F-terminated Ge(100)-(2×1) (one F per dimer atom), etch step (*Ge)2GeF2 + H2O(g) → (*Ge)GeF2(OH) + *GeH (H2O breaking the Ge-Ge back bond; once the site has reacted with 1 F2), computational cell spanning 1.28 nm² in the surface plane by transition-state theory on HSE06-D3(BJ)//r²SCAN+rVV10 with a ωB97M-V cluster correction (remark: r2SCAN+rVV10 missed its lab check on barriers) => log10 reaction rate (s⁻¹ per free site, from gas, 1 Torr, 250 °C) -6.6, log10 reaction rate (s⁻¹ per free site, from gas, 1 Torr, 600 °C) -3.0, log10 k (k in s⁻¹, reaction from the adsorbed state, 25 °C) -13.6, log10 k (k in s⁻¹, reaction from the adsorbed state, 250 °C) -2.4, log10 k (k in s⁻¹, reaction from the adsorbed state, 600 °C) 3.5
low-cristobalite SiO2(101) with 4.9 single silanol groups per square nanometre, reaction O-CrO2Cl* + H2O → O-CrO2(OH)* + HCl (co-reactant's ligand exchange; following O-H* + CrO2Cl2 → O-CrO2Cl* + HCl; the grafted Cr is bonded to one O of the surface), cell cross-section 1.63 nm² parallel to the surface by transition-state theory on rev-vdW-DF2//r²SCAN+rVV10 (remark: r2SCAN+rVV10 missed its lab check on barriers; the products lie above the transition state) => base-10 logarithm of the per-site rate (s⁻¹, per free site) of barrier crossing from the gas at 1 Torr and 100 °C -1.4, base-10 logarithm of the per-site rate (s⁻¹, per free site) of barrier crossing from the gas at 1 Torr and 200 °C -0.5, base-10 logarithm of the per-site rate (s⁻¹, per free site) of barrier crossing from the gas at 1 Torr and 300 °C 0.0, base-10 logarithm of the per-site rate (s⁻¹, per free site) of barrier crossing from the gas at 1 Torr and 400 °C 0.5, log10 of the surface reaction rate constant in s⁻¹, starting from the adsorbed state, at 100 °C 1.8, log10 of the surface reaction rate constant in s⁻¹, starting from the adsorbed state, at 200 °C 4.2